DFT results

B5As2Sb3 in Imm2 by GAM => average electron effective mass 0.32 m0
Zr4C3P in Pm-3m by GGA-PBEsol => volume 14.1 Å^3/atom
LaTeF in No. 187 by GGA-PBEsol (remark: without LO-TO splitting) => highest optical phonon frequency at Γ 260 1/cm
Sc3CoIn2 in No. 123, +1.2% biaxial strain in the (110) plane by PET-OMat-S (machine-learned potential) => strain-induced change in total energy 2.565 meV per atom, half-trace of the in-plane stress tensor (compression negative) 1.645 GPa
Mg5Li in No. 189, on the lattice of Mg5Zn by HSE => near-Fermi-level density of states (DOS, window half-width ≈ 0.2 eV) 0.290 states/eV per atom
CdSnSeTe in No. 160 by DFT-LDA => volume 33.2 Å^3/atom
SrPd3Au2 in No. 191 by MS-B86bl => volume 19.5 Å^3/atom
Rb2Te5 in No. 12 by PET-OMAD-S (machine-learned potential) (remark: without LO-TO splitting) => highest optical phonon frequency at Γ 137 1/cm
FrKAg2Te2 in No. 164 by GGA-PBEsol => stiffness matrix element C13 11.61 GPa, stiffness matrix element C33 27.42 GPa, stiffness matrix element C44 11.99 GPa, νH 0.262, vL (polycrystal) 2.817 km s⁻¹, polycrystalline transverse sound velocity 1.601 km s⁻¹
Al by GGA-PBEsol => max. Γ phonon freq. (computed cell) 324.1 1/cm
ordered Ba0.5Sr0.25Ca0.25 in No. 47 by GGA-PBEsol => resistivity ρ at 300 K 42.3 μΩ-cm
NaLiMg2B2N4 in C222 by SevenNet-0 (machine-learned potential) => max. Γ phonon freq. (computed cell) 1703 1/cm, energy relative to the composition-weighted average of LiMgBN2 and NaMgBN2 in their I-4m2 forms -4.469 meV per atom
Mo2O3 in No. 167, +0.5% uniaxial strain along [11-20] by TASK => calculated band-gap energy 0.00 eV
tetragonal zircon BiVO4 in I41/amd by HSE06+BSE => binding energy of the first direct exciton 0.463 eV, E_opt (first bright exciton) 3.268 eV, n at 589 nm including e–h interaction 2.469; vs expt.: BiVO4 (phase not stated): refractive index 2.45 (at 670 nm, mean index)
Tl3PS3 in No. 160 by r²SCAN => mass density 6.576 g cm⁻³, average nearest-neighbor distance 2.529 Å, lattice constant a 9.739 Å, c-axis lattice parameter 6.828 Å, average P-site bond length (3 nearest neighbors) 2.118 Å
Ca6SSe3Te2 in No. 12 by GGA-PBEsol => direction-averaged hole mass mh (harmonic mean) 0.361 m0, Hill-averaged shear modulus GH 31.61 GPa, E_VRH 77.81 GPa, νH 0.231, vL (polycrystal) 4.776 km s⁻¹